Computed values

LiY$_{2}$AuO$_{2}$Te$_{2}$ (P$\bar{4}$m2) | GW (G₀W₀@HSE06) | calculated E$_{gap}$: 1.66 eV